First-principles data

## film of α-Al (100) on orthorhombic SiS2 (010)
r2SCAN+rVV10 results
remark: this method failed a lab check: work of separation
work per unit area to separate the interface into two free surfaces: 0.23 J/m2

## film of rhombohedral Ga2O3 (10-11) on cubic SrS (100)
r2SCAN+rVV10 results
work per unit area to separate the interface into two free surfaces: 1.32 J/m2
shortest film–substrate distance: 2.32 Å
interface dipole Δ: 2.14 eV